Simulation summary

We ran transition-state theory on rev-vdW-DF2//r²SCAN+rVV10 on the reaction N-H* + Al(iBu)3 → N-Al(iBu)2* + isobutane (first ligand exchange) on β-Si$_3$N$_4$(0001) surface with 6.0 NH$_2$/nm² and 6.0 NH/nm² (1.50 nm² cell) (remark: r2SCAN+rVV10 missed its lab check on barriers) and found that its log10 of the rate constant of crossing the barrier in s⁻¹ (from the adsorbed state, 100 °C) is -2.8, its log10 of the rate constant of crossing the barrier in s⁻¹ (from the adsorbed state, 200 °C) is 0.5, its log10 of the rate constant of crossing the barrier in s⁻¹ (from the adsorbed state, 300 °C) is 2.6 and its log10 of the rate constant of crossing the barrier in s⁻¹ (from the adsorbed state, 400 °C) is 4.1.
We ran transition-state theory on r²SCAN+rVV10 on the etch step *RuBr + *Br → RuBr2(g) (the Ru is an adatom, and takes Br from the terrace) on RuAl(110) with 1.0 bromine atoms per square nanometre on the terrace (1.00 nm² cell) (remark: not checked against measurements; a higher saddle may lie on the way; r2SCAN+rVV10's magnetism here may be an artefact; the products lie above the transition state) and found that its log10 of the rate constant of crossing the barrier in s⁻¹ (25 °C) is 2.4, its log10 of the rate constant of crossing the barrier in s⁻¹ (250 °C) is 6.6 and its log10 of the rate constant of crossing the barrier in s⁻¹ (600 °C) is 8.9.
When the reaction Ni(CO)4 → Ni(CO)3* + CO (neutral ligand's displacement) on hydroxylated monoclinic HfO2(-111), with 2.3 terminal OH and 2.3 bridging OH per nm² (1.31 nm² cell) is calculated with transition-state theory on r²SCAN+rVV10 (remark: not checked against measurements), the log10 of the rate constant of crossing the barrier in s⁻¹ (from the adsorbed state, 300 °C) is 3.6 and the log10 of the rate constant of crossing the barrier in s⁻¹ (from the adsorbed state, 400 °C) is 5.0.
We ran transition-state theory on rev-vdW-DF2//r²SCAN+rVV10 on the etch step *RuO2Cl + *Cl → RuO2Cl2(g) (the Ru is an adatom, and takes Cl from the terrace) on Ru(10-10) with 1.1 Cl per nm² on its terrace (0.92 nm² cell) (remark: not checked against measurements; its electronic state is in doubt; r2SCAN+rVV10's magnetism here may be an artefact; the products lie above the transition state) and found that its log10 of the rate constant of crossing the barrier in s⁻¹ (25 °C) is 3.2, its log10 of the rate constant of crossing the barrier in s⁻¹ (250 °C) is 7.3 and its log10 of the rate constant of crossing the barrier in s⁻¹ (600 °C) is 9.4.
When the reaction O-BiCl2* + Sb(SiMe3)3 → O-BiCl(Sb(SiMe3)2)* + SiMe3Cl (ligand swap with a co-reactant; following O-H* + BiCl3 → O-BiCl2* + HCl; the grafted Bi is bonded to one O of the surface) on hydroxylated (101) surface of α-cristobalite SiO$_2$, 4.9 OH nm⁻², all single silanols (1.63 nm² cell) is calculated with transition-state theory on HSE06-D3(BJ)//r²SCAN+rVV10 (remark: not checked against measurements), the log10 of the rate constant of crossing the barrier in s⁻¹ (from the adsorbed state, 100 °C) is -0.7, the log10 of the rate constant of crossing the barrier in s⁻¹ (from the adsorbed state, 200 °C) is 2.0, the log10 of the rate constant of crossing the barrier in s⁻¹ (from the adsorbed state, 300 °C) is 3.8 and the log10 of the rate constant of crossing the barrier in s⁻¹ (from the adsorbed state, 400 °C) is 5.0.
We ran transition-state theory on rev-vdW-DF2//r²SCAN+rVV10 on the reaction N-H* + AlCl3 → N-AlCl2* + HCl (first ligand exchange) on NH$_2$/H-terminated Si(100)-(2×1) (one of each per dimer, all NH$_2$ on the same side of the dimer row) (1.18 nm² cell) (remark: r2SCAN+rVV10 missed its lab check on barriers; the products lie above the transition state; the saddle may be that of another motion) and found that its log10 of the rate constant of crossing the barrier in s⁻¹ (from the adsorbed state, 100 °C) is 2.8, its log10 of the rate constant of crossing the barrier in s⁻¹ (from the adsorbed state, 200 °C) is 5.1, its log10 of the rate constant of crossing the barrier in s⁻¹ (from the adsorbed state, 300 °C) is 6.6 and its log10 of the rate constant of crossing the barrier in s⁻¹ (from the adsorbed state, 400 °C) is 7.7.
When the reaction O-H* + O-Al(OMe)2* → (O)2Al(OMe)* + MeOH (later ligand exchange; following O-H* + Al(OMe)3 → O-Al(OMe)2* + MeOH; the grafted Al is bonded to one O and two OH of the surface) on hydroxylated α-Al$_2$O$_3$(0001), with 15.3 bridging OH per nm² (1.37 nm² cell) is calculated with transition-state theory on rev-vdW-DF2//r²SCAN+rVV10 (remark: r2SCAN+rVV10 missed its lab check on barriers; the products lie above the transition state), the log10 of the rate constant of crossing the barrier in s⁻¹ (100 °C) is 9.7, the log10 of the rate constant of crossing the barrier in s⁻¹ (200 °C) is 10.4, the log10 of the rate constant of crossing the barrier in s⁻¹ (300 °C) is 10.9 and the log10 of the rate constant of crossing the barrier in s⁻¹ (400 °C) is 11.2.
When the reaction GeCl3* + H* → GeCl2* + HCl(g) (elimination from an adsorbed fragment; the group's Cl leaves with the other site's H) at neighbouring atoms of two dimers in one row (Ge-GeCl3 and Ge-H) on otherwise H-covered Ge(001)-2×1 (2.56 nm² cell) is calculated with transition-state theory on HSE06-D3(BJ)//r²SCAN+rVV10 (remark: not checked against measurements; the products lie above the transition state), the log10 of the rate constant of crossing the barrier in s⁻¹ (300 °C) is -4.7, the log10 of the rate constant of crossing the barrier in s⁻¹ (400 °C) is -1.9 and the log10 of the rate constant of crossing the barrier in s⁻¹ (500 °C) is 0.2.
We ran transition-state theory on rev-vdW-DF2//r²SCAN+rVV10 on the reaction SiHCl3 → SiHCl2* + Cl* (dissociative adsorption) on bare TiN(100) (1.16 nm² cell) (remark: r2SCAN+rVV10 missed its lab check on barriers) and found that its log10 of the rate constant of crossing the barrier in s⁻¹ (from the adsorbed state, 100 °C) is 8.3, its log10 of the rate constant of crossing the barrier in s⁻¹ (from the adsorbed state, 200 °C) is 9.3, its log10 of the rate constant of crossing the barrier in s⁻¹ (from the adsorbed state, 300 °C) is 10.0 and its log10 of the rate constant of crossing the barrier in s⁻¹ (from the adsorbed state, 400 °C) is 10.5.
We ran transition-state theory on HSE06-D3(BJ)//r²SCAN+rVV10 on the etch step Br2(g) → Br (on 1 As) + Br (on 1 In) (Br2 breaking its Br-Br bond) on bare InAs(110) slab (1.57 nm² cell) (remark: not checked against measurements; a barrierless path may exist; the saddle may be that of another motion) and found that its log10 of the rate constant of crossing the barrier in s⁻¹ (from the adsorbed state, 25 °C) is 10.8, its log10 of the rate constant of crossing the barrier in s⁻¹ (from the adsorbed state, 250 °C) is 11.5 and its log10 of the rate constant of crossing the barrier in s⁻¹ (from the adsorbed state, 600 °C) is 11.8.
When the etch step (*Si)2GeCl2 → the surface without it + GeCl2(g) (GeCl2 leaving; once the site has reacted with 1 HCl) on Si0.5Ge0.5(100)-(2×1), with one Cl on each dimer atom (at the Ge that starts bonded to Cl at 2.17, Cl at 2.19, Si at 2.41 and Si at 2.43 Å, whose 2.43 Å bond breaks, whose 2.41 Å bond breaks, 1.22 nm² cell) is calculated with transition-state theory on HSE06-D3(BJ)//r²SCAN+rVV10 (remark: r2SCAN+rVV10 missed its lab check on barriers; includes the strain of a crowded layer; one random arrangement of the alloy; the products lie above the transition state), the log10 of the rate constant of crossing the barrier in s⁻¹ (25 °C) is -16.0, the log10 of the rate constant of crossing the barrier in s⁻¹ (250 °C) is -3.3 and the log10 of the rate constant of crossing the barrier in s⁻¹ (600 °C) is 3.5.
We ran transition-state theory on rev-vdW-DF2//r²SCAN+rVV10 on the reaction O-TiCl3* + H2O → O-TiCl2(OH)* + HCl (co-reactant's ligand exchange; following O-H* + TiCl4 → O-TiCl3* + HCl; the grafted Ti is bonded to two O and one OH of the surface) on amorphous Ta$_2$O$_5$ with a surface OH density of 4.7 nm⁻² (1.27 nm² cell) (remark: r2SCAN+rVV10 missed its lab check on barriers; a higher saddle may lie on the way; one patch of a glass that a learned potential made; the barrier may be largely the molecule's release from another site; the products lie above the transition state) and found that its log10 of the rate constant of crossing the barrier in s⁻¹ (from the adsorbed state, 300 °C) is 4.6 and its log10 of the rate constant of crossing the barrier in s⁻¹ (from the adsorbed state, 400 °C) is 5.8.
When the reaction In (adatom) + As (top layer) → In (top layer) + As (adatom) (an adatom's exchange into the top layer) on clean Si(001)-2×1, with its top layer of As (2.36 nm² cell) is calculated with transition-state theory on r²SCAN+rVV10 (remark: not checked against measurements; a higher saddle may lie on the way), the log10 of the rate constant of crossing the barrier in s⁻¹ (400 °C) is 1.2, the log10 of the rate constant of crossing the barrier in s⁻¹ (600 °C) is 3.8, the log10 of the rate constant of crossing the barrier in s⁻¹ (800 °C) is 5.4 and the log10 of the rate constant of crossing the barrier in s⁻¹ (1000 °C) is 6.4.
When the reaction SiH3* + H* → SiH4(g) (recombinative desorption) at an adatom and the nearest rest atom (N-SiH3 and Al-H) on otherwise hydrogen-terminated AlN(0001) 2×2 surface with nitrogen adatoms (1.00 nm² cell) is calculated with transition-state theory on ωB97M-V//r²SCAN+rVV10 (remark: r2SCAN+rVV10 missed its lab check on barriers; the products lie above the transition state), the log10 of the rate constant of crossing the barrier in s⁻¹ (1100 °C) is 1.5, the log10 of the rate constant of crossing the barrier in s⁻¹ (1350 °C) is 3.2 and the log10 of the rate constant of crossing the barrier in s⁻¹ (1600 °C) is 4.5.
When the reaction AsH2* + H* → AsH* + H2(g) (elimination from an adsorbed fragment; the group's H leaves with the other site's H) at two bonded surface atoms (Ga-AsH2 and P-H) on GaP(110) slab, otherwise clean (1.25 nm² cell) is calculated with transition-state theory on rev-vdW-DF2//r²SCAN+rVV10 (remark: not checked against measurements; a lower path may exist), the log10 of the rate constant of crossing the barrier in s⁻¹ (400 °C) is 0.6, the log10 of the rate constant of crossing the barrier in s⁻¹ (550 °C) is 2.8 and the log10 of the rate constant of crossing the barrier in s⁻¹ (700 °C) is 4.3.
We ran transition-state theory on RPBE//r²SCAN+rVV10 on the reaction NH3 → NH2* + H* (dissociative adsorption) on bare Ta(110) facet (1.23 nm² cell) (remark: r2SCAN+rVV10 missed its lab check on barriers) and found that its log10 of the rate constant of crossing the barrier in s⁻¹ (from the adsorbed state, 100 °C) is 2.5, its log10 of the rate constant of crossing the barrier in s⁻¹ (from the adsorbed state, 200 °C) is 4.5, its log10 of the rate constant of crossing the barrier in s⁻¹ (from the adsorbed state, 300 °C) is 5.9 and its log10 of the rate constant of crossing the barrier in s⁻¹ (from the adsorbed state, 400 °C) is 6.8.